First-principles data

1. TaRh₄Al₅ in P4/mmm, Ge_{Al} (site 1 of 3), 1 in 20: DFT-r2SCAN density of states within about 0.4 eV of the Fermi level 0.345 states/eV per atom
2. LaYPd5Ga2 in P4/mmm, neutral La-on-Y antisite, 36-atom cell: v2-sregTM density of states within about 0.4 eV of the Fermi level 0.516 states/eV per atom
3. Mo₂GaC MAX phase in P6₃/mmc, Ru_{Mo}, 1 in 16: DFT-PBEsol density of states within about 0.4 eV of the Fermi level 0.595 states/eV per atom
4. ScNi₅Al₄ in P4/mmm, Mn_{Ni} (14-fold site), 1 in 20: DFT-r2SCAN density of states within about 0.4 eV of the Fermi level 0.463 states/eV per atom
5. PdCuTe₄ in P2/m, Se_{Te} (next to 1 Cu and 2 Pd), 1 in 32: r²SCAN+SOC density of states within about 0.4 eV of the Fermi level 0.507 states/eV per atom
6. CaNi5 in P6/mmm, neutral Ca vacancy, 36-atom cell: DFT-PBEsol density of states within about 0.4 eV of the Fermi level 1.443 states/eV per atom, spin polarisation near the Fermi level -45.94 %, net spin moment of the cell 14.56 μB, largest spin moment on one atom 0.613 μB
7. TaNb7N4 in P3m1, neutral Nb-on-Ta antisite, 48-atom cell: DFT-HSE06 density of states within about 0.4 eV of the Fermi level 0.342 states/eV per atom
8. Rh₂ZnIn₅ in P4₂/m: DFT-HSE06 density of states within about 0.4 eV of the Fermi level 0.276 states/eV per atom
9. InB3P2As2 in Amm2: PBEsol+D3(BJ) density of states within about 0.4 eV of the Fermi level 0.064 states/eV per atom
10. Mo₆PtGa in Pm3̄, V_{Ga}⁰, 32-atom cell: DFT-r2SCAN density of states within about 0.4 eV of the Fermi level 0.771 states/eV per atom
11. Sr₃ScIn₁₂ in P4/mmm, Srᵢ⁰, 32-atom cell: r²SCAN+SOC density of states within about 0.4 eV of the Fermi level 0.480 states/eV per atom
12. LaZn3Si in I4mm, neutral La-on-Zn antisite (4-fold site), 25-atom cell: DFT-r2SCAN density of states within about 0.4 eV of the Fermi level 0.319 states/eV per atom